DFT results

Q: What does DFT-LDA give for As substituting for Te (site 2 of 3) in Hf2STe3 in Pm (1 in 12) (remark: doubtful: it includes the strain energy of another functional's geometry)?
A: The energy of substitution is 0.8 eV.

Task: estimate the HSE06 hybrid DFT result for N_{i}⁰ in LaCaN4 in C2, No. 5 (24-site supercell).
Answer: density of states within about 0.4 eV of the Fermi energy 0.320 states/eV per atom

Task: estimate the MACE-MPA-0 (machine-learned potential) result for Rh3Al4 in R-3m.
Answer: formation energy -0.9 eV atom⁻¹

Q: What does r2SCAN meta-GGA give for a (001) slab of MgCaF4 (around 8 Å in thickness, indices relative to the ordered structure's axes, outermost F exchanged for Cl)?
A: The ionization energy is 7.7 eV.

Task: estimate the HSE06 hybrid DFT result for the (100) AlZnAu2La surface in I-4m2, No. 119 (thickness t = 6.3 Å).
Answer: work function Φ 3.8 eV

Q: What does vdW-DF-C09 give for the (110) face of GaVO4 (gallium vanadate) in Cmcm, No. 63 (thickness t = 4.6 Å)?
A: The ionization energy is 8.4 eV.

Task: estimate the PET-MAD-S 1.6 (machine-learned potential) result for B_{N} in InZr3N2 in P63/mmc, No. 194 (1-in-12 replacement).
Answer: energy of substitution 2.0 eV

Q: What does r2SCAN meta-GGA give for Si_{Al} (5-fold site) in Al3Ag2La2 in C2/m, No. 12 (1-in-12 replacement)?
A: The energy of substitution is -0.2 eV.